Computed values

We ran RPBE//rev-vdW-DF2 on the loss of one H atom from adsorbed CHCCCH₂CHC to the Rh(211) surface, leaving CHCCCHCHC* and H* (remark: not checked against measurements) and found that its reaction energy (each species adsorbed separately) is 0.02 eV.
We ran RPBE//rev-vdW-DF2 on MoOCl₃_ads → MoCl₃_ads + O_ads on silicon-terminated tetragonal MoSi₂(112) (remark: this method puts whole depositions too far uphill) and found that its reaction energy (each species adsorbed separately) is -1.28 eV.